When In6SbBi5 (Pmm2) (+1% biaxial strain in the (001) plane) is calculated with PBE (remark: doubtful), the density of states within about 0.4 eV of the Fermi level is 0.323 states/eV per atom. We ran r2SCAN+rVV10 on Nb4TaVC2N4 (Cm) (+2% uniaxial strain along [100], other dimensions held) and found that its density of states within about 0.4 eV of the Fermi level is 0.486 states/eV per atom. When NbTi3O8 (C222) (+3% shear strain between [100] and [010]) is calculated with PBE (remark: doubtful), the density of states within about 0.4 eV of the Fermi level is 0.348 states/eV per atom and the spin polarisation near the Fermi level is 26.90 %. We ran PBEsol on MnFe$_2$CoNi$_8$ (P4/mmm) (ε_[001] = -4.5%, uniaxial) and found that its density of states within about 0.4 eV of the Fermi level is 0.959 states/eV per atom, its spin polarisation near the Fermi level is -39.84 % and its largest spin moment on one atom is 3.130 μB. We ran PBEsol on Nb$_3$WO$_8$ (C2/m) and found that its density of states within about 0.4 eV of the Fermi level is 0.445 states/eV per atom, its shear modulus (Hill average) is 111.8 GPa, its Young's modulus (Hill average) is 294.4 GPa, its Poisson's ratio (Hill average) is 0.316, its longitudinal speed of sound in a polycrystal is 7.642 km/s and its transverse speed of sound in a polycrystal is 3.962 km/s. When SbGa$_4$AlN$_6$ (P3m1) (using the YGa$_4$AlN$_6$ cell parameters) is calculated with PBE (remark: doubtful), the density of states within about 0.4 eV of the Fermi level is 0.192 states/eV per atom. When RhPtO$_4$ (Pmmm) ((001) in-plane biaxial strain of -2.4%) is calculated with PBE, the density of states within about 0.4 eV of the Fermi level is 0.519 states/eV per atom, the energy relative to the unstrained cell is 23.68 meV/atom and the mean in-plane stress, positive in tension is -15.11 GPa. When Ta$_2$Mo$_2$SeTe$_7$ (Pm) (under biaxial strain of +2.25% in the (001) plane, other dimensions fixed) is calculated with rVV10, the density of states within about 0.4 eV of the Fermi level is 0.516 states/eV per atom, the energy relative to the unstrained cell is 11.96 meV/atom and the mean in-plane stress, positive in tension is 3.086 GPa. We ran PBE+D3(BJ) on NbW3Se6Te2 (Pm) (-1.6% uniaxial strain along [010]) (remark: doubtful) and found that its density of states within about 0.4 eV of the Fermi level is 0.291 states/eV per atom. We ran PBEsol on MnPO4 (Cmcm) (-1% biaxial strain in the (001) plane) and found that its density of states within about 0.4 eV of the Fermi level is 0.140 states/eV per atom, its spin polarisation near the Fermi level is 99.67 % and its largest spin moment on one atom is 3.616 μB. We ran PBE on TaAl$_{12}$ (Im$\bar{3}$) and found that its density of states within about 0.4 eV of the Fermi level is 0.460 states/eV per atom. When ZrGeSi$_2$S$_8$ (I$\bar{4}$) is calculated with LDA, the density of states within about 0.4 eV of the Fermi level is 0.389 states/eV per atom. When PdTeSe (P2$_1$/c) (under uniaxial strain of +1.6% in the [001] direction, other dimensions fixed) is calculated with PBEsol (remark: doubtful: this method may have relaxed the cell to another structure than the given one), the density of states within about 0.4 eV of the Fermi level is 0.583 states/eV per atom, the energy relative to the unstrained cell is 2.561 meV/atom and the uniaxial stress, positive in tension is 2.163 GPa. When Ni$_4$GeSi (Pmc2$_1$) is calculated with optB88-vdW, the density of states within about 0.4 eV of the Fermi level is 0.429 states/eV per atom. When Hf$_6$AlSiC$_4$ (P$\bar{6}$m2) is calculated with PBE, the density of states within about 0.4 eV of the Fermi level is 0.253 states/eV per atom. When LiPdGaF6 (P-31c) is calculated with WC, the density of states within about 0.4 eV of the Fermi level is 0.557 states/eV per atom. We ran PBE on sigma-Ta$_2$Al (P4$_2$/mnm) (under 10 GPa) and found that its density of states within about 0.4 eV of the Fermi level is 0.606 states/eV per atom. We ran PBEsol on TaMo$_2$CuAl$_7$ (Cm) and found that its density of states within about 0.4 eV of the Fermi level is 0.412 states/eV per atom. We ran PBE on Fe5NiO8 (R-3m) (+0.75% biaxial strain in the (10-10) plane) (remark: not the ground state; doubtful: the run may have ended in a false, metastable or unconverged electronic or spin state) and found that its density of states within about 0.4 eV of the Fermi level is 0.722 states/eV per atom, its spin polarisation near the Fermi level is -93.22 %, its largest spin moment on one atom is 3.493 μB, its energy relative to the unstrained cell is 3.566 meV/atom and its mean in-plane stress, positive in tension is 2.133 GPa. When filled skutterudite CaFe$_4$Sb$_{12}$ (using the SrFe$_4$Sb$_{12}$ cell parameters) is calculated with PBE (remark: doubtful), the density of states within about 0.4 eV of the Fermi level is 0.534 states/eV per atom and the spin polarisation near the Fermi level is -61.00 %. When Ti5CoAl10 (P4mm) is calculated with r²SCAN, the density of states within about 0.4 eV of the Fermi level is 0.505 states/eV per atom. We ran r²SCAN on NbO$_2$ (C2/m) (ε_[001] = -1.5%, uniaxial) (remark: doubtful: the average over energy may be far from the value at the Fermi level itself, and can even change the other way) and found that its density of states within about 0.4 eV of the Fermi level is 0.289 states/eV per atom. We ran r²SCAN on Fe$_9$CoPt$_2$ (P2/m) (shear strain of +3.6% between the [001] and [010] directions) and found that its density of states within about 0.4 eV of the Fermi level is 0.513 states/eV per atom, its spin polarisation near the Fermi level is -50.74 % and its largest spin moment on one atom is 3.028 μB. When WMo₂ReSe₈ (Pmm2) (-2% biaxial strain in the (010) plane) is calculated with GFN1-xTB (tight binding) (remark: doubtful: it relaxed to a cell whose proportions differ from the given one's by over 8%), the density of states within about 0.4 eV of the Fermi level is 0.246 states/eV per atom, the energy relative to the unstrained cell is 6.928 meV/atom and the mean in-plane stress, positive in tension is -2.755 GPa.